PBEsol ΔSCF on r²SCAN geometries run on W(001)/Hf0.5Zr0.5O2 (orthorhombic)/W(001) + 6.0 O/nm², W atom (bonded to 1 H at 1.86 Å, 2 O at 2.16 to 2.17 Å and 6 W at 2.66 to 3.41 Å; bonded to the added H; in the electrode's outer plane that the polarization points towards) at interstitial H (0.4 Å outside the electrode's outer plane that the polarization points towards) in a stack (remark: atoms' shifts narrowly missed their lab check; one small model of the interface; the stack has a lower, rebuilt form) finished: core-level W 4f binding-energy shift (relative to the same atom without the defect) = -0.02 eV, initial-state part of the W 4f shift (relative to the same atom without the defect) = -0.09 eV, final-state (screening) part of the W 4f shift (relative to the same atom without the defect) = 0.07 eV
ωB97M-V/C-PCM//B3LYP-D4 run on reaction HCl + Zn(OH)(OGa(OH)2(H2O))(H2O)2 → Ga(OH)3(H2O) + ZnCl(OH)(H2O)2 in water, undissociated solutes at 1 mol L⁻¹ in pure water, no explicit solvent molecules (remark: checked against only a few measurements) finished: Gibbs energy of reaction at 25 °C = -24.2 kJ/mol
ωB97M-V//PBE0-D3(BJ) run on gaseous Pd(dmamp)2, dmamp: 1-dimethylamino-2-methyl-2-propoxo finished: ground-state spin multiplicity = 1
HSE06 run on rutile GeO2 (space group P4_2/mnm), Vac_O-mediated F_O diffusion, path: the lowest for long-range travel, charge +1 (remark: a rival form or path lies close; not checked against measurements) finished: migration volume (positive if pressure raises the barrier) = 15.1 Å³, slope of the migration barrier with tensile biaxial strain in the (001) plane = -399 meV/%, slope of the migration barrier with tensile strain under uniaxial stress along [100] = -110 meV/%
r2SCAN run on wurtzite ZnO (space group P63mc), Li on Zn's site next to S on O's site, charge -1 finished: Bader charge of O (mean over 3 atoms 2.4 Å from the defect's centre) = -1.30 e, Bader charge of Zn (mean over 3 atoms 2.9 Å from the defect's centre) = 1.17 e, Bader charge of Zn (one atom 3.0 Å from the defect's centre) = 1.28 e, Bader charge of O (one atom 3.2 Å from the defect's centre) = -1.27 e, Bader charge of Zn (mean over 4 atoms 3.2 Å from the defect's centre) = 1.27 e, Bader charge of Zn (mean over 2 atoms 3.6 Å from the defect's centre) = 1.27 e
ωB97X-D3(BJ) run on gaseous AlMe3(NMe3)⁺, doublet, cation of: trimethyl(trimethylamine)aluminium finished: highest Hirshfeld spin population on one methyl ligand = 0.77, Hirshfeld spin population on the trimethylamine ligand = 0.01
transition-state theory on HSE06-D3(BJ)//r²SCAN+rVV10 run on otherwise H-terminated Si(001)-(2×1), reaction SiH2Cl2(g) → SiH2Cl* + Cl* (dissociative adsorption; SiH2Cl goes to the Ge atom and Cl to the Si atom) at the two atoms of one dimer (bare Si and bare Ge), surface cell area 2.36 nm² (remark: r2SCAN+rVV10 missed its lab check on barriers) finished: log10 of the rate constant of crossing the barrier in s⁻¹ (from the adsorbed state, 800 °C) = 11.2, log10 of the rate constant of crossing the barrier in s⁻¹ (from the adsorbed state, 1000 °C) = 11.3
r²SCAN+rVV10 run on amorphous organosilicate dielectric (SiCOH) with a CH2 bridge fraction of 0.25 (model composition Si32C16O48H32), one CO2 molecule, one cell's permeation bottleneck, inside a 8 Si/2 C/6 O ring, center 1.58 Å from the nearest original glass atom position, tightest contact 2.32 Å from O to H (remark: not checked against measurements; the glass is a bond-switching model) finished: barrier to permeation (highest point of the easiest path through the glass, relative to the free gas) = 0.34 eV, barrier to diffusion (highest point of the easiest path through the glass, relative to the lowest site) = 0.78 eV, zero-point correction to the barrier to permeation = 0.03 eV